DFT results

Task: estimate the DFT (PBEsol) result for PdAsP (Cc, #9).
Answer: mixing energy relative to PdAs₂ and PdP₂ in the C2/c structure 26.34 meV atom⁻¹